Simulation summary

According to transition-state theory on r²SCAN+rVV10 (no better than guessing on published processes), the initial uptake of MoCl5 after the inhibitor aniline (100 Pa; a full layer wherever it stays) on bare Mo(110) versus bare amorphous HfO2 (precursor at 10 Pa) (remark: this method missed its lab check on sticking probabilities; first steps on ideal surfaces, not a film's selectivity; one patch of a glass that a learned potential made; this approach missed its lab check on selectivity; uptake on bare HfO2 may be too high) has a log10 of the uptake rate on Mo(110) over that on bare HfO2 (250 °C) of 0.0.